Calculated properties

[DFT-r2SCAN] Lu2MnSe4 [I41/amd], Ca substituting for Lu, 1 in 8: net μ_spin per cell = 19 μB, maximum site-projected spin moment = 4.326 μB
[r2SCANh] Zn3S2Te [Cc, No. 9], As atom occupying a S lattice site (site 1 of 2), on 1 of 12 sublattice sites (remark: doubtful): net μ_spin per cell = 0.500 μB, maximum site-projected spin moment = 0.150 μB
[PBEsol+D3(BJ)] Li4HF3 [Pm-3m], neutral H vacancy, 32-atom cell: net μ_spin per cell = 1 μB, maximum site-projected spin moment = 0.116 μB
[HSE12s] NiCu3O6 [Cmmm, No. 65], Cl atom occupying an O lattice site (4-fold site), on 1 of 18 sublattice sites: net μ_spin per cell = 10 μB, maximum site-projected spin moment = 1.336 μB
[DFT-PBEsol] B2 RhAl [Pm-3m, No. 221], Mo atom occupying an Al lattice site, on 1 of 16 sublattice sites (remark: doubtful): net μ_spin per cell = 1.913 μB
[DFT-r2SCAN] L12 Fe3Pt [Pm-3m], Mn substituting for Fe, 1 in 24: net μ_spin per cell = 75.67 μB
[DFT-r2SCAN] Cs2PbTe2 [C2/c, No. 15], In atom occupying a Pb lattice site, on 1 of 6 sublattice sites: net μ_spin per cell = 1 μB, maximum site-projected spin moment = 0.209 μB
[SOGGA11] tetragonal zircon BiVO4 [I41/amd], Cr substituting for V, 1 in 6: net μ_spin per cell = 1 μB, maximum site-projected spin moment = 0.805 μB
[DFT-PBEsol] stannite-type Cu2HgSnS4, Co atom occupying a Hg lattice site, on 1 of 4 sublattice sites (remark: doubtful: the moment doesn't fit the electron count, so bands are partly filled on this k-mesh): net μ_spin per cell = 2.852 μB, maximum site-projected spin moment = 1.914 μB
[r2SCAN+D3(BJ)] MgBrAt [C2/m], Al substituting for Mg, 1 in 12: net μ_spin per cell = 1 μB, maximum site-projected spin moment = 0.426 μB
[DFT-HSE06] Al2SnO5 [Cmcm, No. 63], neutral Sn vacancy, 48-site supercell (remark: doubtful: two programs disagree under PBEsol): net μ_spin per cell = 4 μB, maximum site-projected spin moment = 0.829 μB
[DFT-PBEsol] Cd2SnSe4 [I-42m, No. 121], Sb atom occupying a Se lattice site, on 1 of 20 sublattice sites: net μ_spin per cell = 1 μB, maximum site-projected spin moment = 0.295 μB
[HISS] CoFeNiO4 [Imma, No. 74], Zn atom occupying a Ni lattice site, on 1 of 4 sublattice sites (remark: doubtful: the run may have ended in a false, metastable or unconverged electronic or spin state): net μ_spin per cell = 24 μB
[r2SCAN+rVV10] B3 LiCl, Cd atom occupying a Li lattice site, on 1 of 27 sublattice sites: net μ_spin per cell = 1 μB, maximum site-projected spin moment = 0.357 μB
[MS1] KLa2TaO6 [R3, No. 146], neutral antisite Ta on the La sublattice (site 2 of 2), 30-site supercell (remark: doubtful: the moment doesn't fit the electron count, so bands are partly filled on this k-mesh): net μ_spin per cell = 1.869 μB, maximum site-projected spin moment = 0.795 μB
[DFT-PBEsol] LiLa2FeO6 [R-3, No. 148], P atom occupying a Fe lattice site, on 1 of 4 sublattice sites (remark: not the ground state): net μ_spin per cell = 9 μB, maximum site-projected spin moment = 2.224 μB